We ran PBE on monoclinic AgInSTe [C2, #5] (ordered variant in C2) and found that its density is 5.342 g/cm³, its mean distance to the nearest neighbour is 2.634 Å, its lattice constant a is 8.827 Å, its lattice constant b is 12.17 Å, its lattice constant c is 8.854 Å and its β of the conventional cell is 90.44 °.
We ran PBEsol on monoclinic NiPdSi2 [P21/m, #11] and found that its density of states within about 0.2 eV of the Fermi level is 0.324 states/eV per atom.